NaSrZnBi (F-43m) by DFT (PBEsol) => ν (Hill average) 0.257, polycrystalline longitudinal sound velocity 3.000 km/s, isotropic aggregate V_S 1.716 km/s, Θ_D (elastic) 185.7 K
MgAu2Al (Cm) by DFT (PBEsol) => ν (Hill average) 0.359, polycrystalline longitudinal sound velocity 3.727 km/s, isotropic aggregate V_S 1.746 km/s, Θ_D (elastic) 228.7 K
Ba2HfPtO6 (Fm-3m) by DFT (PBEsol) => ν (Hill average) 0.267, polycrystalline longitudinal sound velocity 5.823 km/s, isotropic aggregate V_S 3.284 km/s, Θ_D (elastic) 457.1 K
cubic cesium tantalate by DFT (PBEsol) => ν (Hill average) 0.230, polycrystalline longitudinal sound velocity 6.455 km/s, isotropic aggregate V_S 3.821 km/s, Θ_D (elastic) 526.6 K
MgYPd4 (F-43m) by r2SCAN meta-GGA => ν (Hill average) 0.340, polycrystalline longitudinal sound velocity 4.791 km/s, isotropic aggregate V_S 2.361 km/s, Θ_D (elastic) 302.7 K
CoPt2Cu (Pmmm) by DFT (PBEsol) => ν (Hill average) 0.316, polycrystalline longitudinal sound velocity 4.800 km/s, isotropic aggregate V_S 2.488 km/s, Θ_D (elastic) 351.5 K
Sr₂ScNbO₆ (Fm-3m) by DFT (PBEsol) => ν (Hill average) 0.253, polycrystalline longitudinal sound velocity 7.516 km/s, isotropic aggregate V_S 4.324 km/s, Θ_D (elastic) 606.7 K
Sr₂Co₂GaGe (P4mm) by HSE06 hybrid DFT => ν (Hill average) 0.164, polycrystalline longitudinal sound velocity 3.568 km/s, isotropic aggregate V_S 2.262 km/s, Θ_D (elastic) 256.3 K